CoRuNiSi6 (P3m1, #156)
functional: r²SCAN
electronic density of states near the Fermi level (within about 0.2 eV): 0.314 states/eV per atom

Cu3AsTe4 (I-42m), +4.5% shear strain between [110] and [001]
functional: BEEF-vdW
electronic density of states near the Fermi level (within about 0.2 eV): 0.393 states/eV per atom